Q: What does DFT-r2SCAN give for Co2FeGe (space group P4/mmm)?
A: The net magnetization is 1.47 T and the electron spin polarisation at ε_F is 34 %.
As measured, Co2FeGe (L2_1, Fm-3m) has a saturation moment per atom of 1.43 μB.